First-principles data

When InLa3O6 (Cmc21) is calculated with an optimally tuned hybrid (PBE-based, with a spin-orbit correction), the computed excess of the least direct gap over the band gap, by the optimally tuned hybrid is 0.17 eV.
We ran DFT (r2SCAN) on BHgLiO3 (C2/c) and found that its volume is 12 Å³/atom.
When a H interstitial defect in AsBe4Li4Sb3 (I-42m) is calculated with the study of a defect (r²SCAN, against HSE06's band edges), the defect's formation energy in mid-gap, under the growth that favours it is 0.82 eV.
We ran DFT (r2SCAN) on a NiPd2Pt2(103) slab (I4/mmm) and found that its surface energy is 1.9 J/m2.
When a HfSiTe(001) slab (P4/nmm) (slab: large) is calculated with RPBE, the adsorption energy of CO by RPBE is -0.01 eV.
We ran DFT (r2SCAN) on B8Pt2Ti5 (Immm) and found that its density is 7.98 g/cm³, its energy above competing phases is 46 meV/atom, its cohesive energy is 6.66 eV/atom and its states at Fermi level is 0.23 per eV per atom.
When K5Pd7Sc5Te19 (Pm) is calculated with r²SCAN+rVV10, the formation energy is -1.0 eV/atom.
We ran evGW0 from r²SCAN on LiO13Ta5 (Pmc21) and found that its least direct gap by evGW0 is 4.74 eV.
When Na2S6Sc2Sn (C2/m) is calculated with DFT (r2SCAN), the density is 3.05 g/cm³, the energy above competing phases is 24 meV/atom and the cohesive energy is 4.41 eV/atom.
When Cs2Ge2O7Si (Pmn21) is calculated with hybrid DFT (HSE06), the computed least direct gap is 4.89 eV.
We ran r²SCAN+rVV10 on Bi4MgS7 (P-3m1) and found that its magnetic moment is 0.0 μB/atom.
When CuGe2Ni (Pmma) is calculated with DFT (r2SCAN), the formation energy is -0.1 eV/atom.